DFT results

Compound	Case	Theory	Remark	Result
H-doped Σ5 (001) twist grain boundary in fcc Cu	area per solute atom of 0.64 nm²	r²SCAN	only its sign was checked against measurements	solute-induced change in the work of separation per solute atom in the Rice-Wang model, solute staying where cleavage leaves it (negative = embrittling) -0.38 eV; W_sep(segregated) − W_sep(clean), as-cleaved solute position -0.10 J m⁻²
Ru_Si at the coincidence-site interface between C54 TiSi2(001) and bilayer graphene	coverage one atom per 0.59 nm², 1:4 matching of surface cells, rotation 0.1°, graphene strain -2.8% and -3.4%, lattice setting a ≤ b ≤ c	RPBE+D4	the same calculation in r2SCAN missed its lab check; an idealized interface, with no sites tried inside the graphene; may depend strongly on the coverage; the fracture surfaces are metastable	effect of solute on work of separation, per solute atom, Rice-Wang (positive = cohesion-enhancing, negative = embrittling), TiSi2-side fracture surface carrying the solute -0.23 eV
Ru at the coherent interface of Rh(111) with Ru(0001)	1 solute per 0.75 nm², 1:1 surface unit cell match, twist angle 0°, Ru strain -0.6% and -0.6%	GGA-PBEsol	the same calculation in r2SCAN missed its lab check; an idealized interface, with no sites tried inside the Ru; the conductor would break within itself first	Rice-Wang change in work of separation per solute atom, solute on the Rh fracture surface (negative if embrittling) -0.11 eV
Y at the Σ13 (510)[001] symmetric tilt grain boundary in bcc Mo	one solute atom per 0.76 nm²	RPBE	only its sign in r2SCAN was checked against measurements	solute-induced change in the work of separation per solute atom in the Rice-Wang model, lowest-energy site on either fracture surface (negative = embrittling) -1.25 eV